compound & symmetry & system & theory & remark & result \\
\hline
gaseous AlMe(nBu) & - & name: butyl(methyl)aluminium & G0W0@ωB97X-D3(BJ)//ωB97X-D3(BJ) & not checked against measurements & negative of the energy of occupied level 7 relative to vacuum, counted from the highest, degenerate levels grouped 12.8 eV; negative of the energy of occupied level 8 relative to vacuum, counted from the highest, degenerate levels grouped 13.2 eV; negative of the energy of occupied level 9 relative to vacuum, counted from the highest, degenerate levels grouped 13.7 eV; negative of the energy of occupied level 10 relative to vacuum, counted from the highest, degenerate levels grouped 14.6 eV; negative of the energy of occupied level 11 relative to vacuum, counted from the highest, degenerate levels grouped 15.7 eV; negative of the energy of occupied level 12 relative to vacuum, counted from the highest, degenerate levels grouped 16.0 eV \\
Pd2Si (palladium silicide) & P-62m & Fe2P prototype, [2-1-10] tensile loading, all other stresses zero & r2SCAN meta-GGA & - & lateral strain normal to both the tensile axis and [0001] at 13.8% elongation -3.8 %; lateral strain normal to both the tensile axis and [0001] at 14.3% elongation -3.8 %; lateral strain normal to both the tensile axis and [0001] at 15% elongation -3.7 %; lateral strain normal to both the tensile axis and [0001] at 17.5% elongation -3.4 % \\
aqueous cleavage of the Si-O bond of SiF-O at a bridgehead of the cage Si(OSiH2O)3SiH (a cluster model of SiO2) by HF & - & with 3 extra explicit water molecules and 1 M etchant, via an associative route & ωB97M-V/SMD//B3LYP-D4 & this method missed its lab check; the change with temperature is unreliable & free energy of activation ΔG_act (80 °C, max. rise from reactants or any prior minimum) 66.1 kJ mol⁻¹; log10(k_Eyring/s⁻¹) per bond at 80 °C with 1 mol/L etchant 3.1 \\
AlH(CH3)2* → AlH(CH3)* + CH3* on Br-precovered, Al-terminated Al3Ta(110) (7.2 Br/nm²) & - & lateral cell area: 1.4 nm² & RPBE//rev-vdW-DF2 & the surface itself rearranges; the layer rearranges into a lower form than its reference; the layer has a lower arrangement that the search missed; counts from the reactant's rearranged layer; the top may be too high, as its layer is in a higher form than the reactant's; may include a further rebuilding of the surface & forward barrier Ea,fwd, referenced to the adsorbed reactant 1.04 eV \\
non-crystalline Ga-Zn oxide of metal composition Ga:Zn = 1:1 & - & O atom (neighbours Ga at 1.79 Å (which has 4 O), Zn at 1.96 Å (4 O), Zn at 1.98 Å (3 O); 2.68 Å from the defect) at an O vacancy holding one H (charge 0; as H on metal; the missing O was bonded to 1 Ga and 3 Zn; nearest metals Zn at 1.9 Å, Zn at 2.1 Å, Ga at 2.1 Å, Zn at 3.0 Å and Ga at 3.3 Å) & LAK on r2SCAN geometries & not checked against measurements; a learned potential made the glass; the structure isn't a minimum in HSE06; it may ionize in a larger cell; this form is never the stable one in HSE06 & Fermi contact coupling A_iso of ¹⁷O -37.3 MHz; smallest-magnitude principal component of the oxygen-17 hyperfine interaction -33.0 MHz; ¹⁷O HFC tensor principal value of intermediate magnitude -33.4 MHz; ¹⁷O HFC tensor principal value of greatest magnitude -45.6 MHz \\
amorphous InGaZnO_x (In/Ga/Zn molar ratio 1/1/4) & - & O atom (bonded to 4 Zn; 3.29 Å from the defect) at interstitial H (charge -1; as a hydroxyl; nearest metals Zn at 2.5 Å, Zn at 2.5 Å, Zn at 2.5 Å, Zn at 2.8 Å and Ga at 3.2 Å) & r2SCAN meta-GGA & not checked against measurements; a learned potential made the glass; it may ionize in a larger cell; metals trap two of the electrons, and in HSE06 such forms are almost never as stable as charge +1; without the cell's charged background, about 0.2 eV higher per unit of positive charge; with the core hole its sign may differ & O 1s binding energy shift in the initial-state approximation, relative to the O mean in the pristine film 0.13 eV; O 1s binding energy shift in the initial-state approximation, relative to the same atom without the defect 0.13 eV \\
reaction SiH4* → SiH3* + H* on Si-terminated IrSi(011) (axes b < a < c) precovered with 2.5 CH2CHCH2 per nm² & - & lateral cell area: 1.57 nm² & RPBE//rev-vdW-DF2 & - & Ea of the reverse step, with the products adsorbed apart as the reference 2.00 eV \\
oxygen-doped AlAs (F-43m) with a dopant concentration of 3.4×10²⁰ atoms/cm³ (1.56% of the arsenic replaced) & - & periodic doping, neutral charge state, lattice vectors held at pristine r2SCAN values, 3m symmetry at the dopant, SOC off & LAK on r2SCAN geometries & not checked against measurements & calculated average minority-spin in-gap impurity band energy relative to the VBM 2.07 eV; calculated bottom of the in-gap minority-spin impurity band, measured from the valence band maximum 1.75 eV; calculated in-gap impurity band (IB) upper edge for minority spin (VBM = 0) 2.20 eV; in-gap impurity band (IB) occupancy for minority spin 0.0 %; O character of the minority-spin in-gap impurity band 11 %; fraction of the minority-spin in-gap impurity band localized on the nearest neighbors of O 31 % \\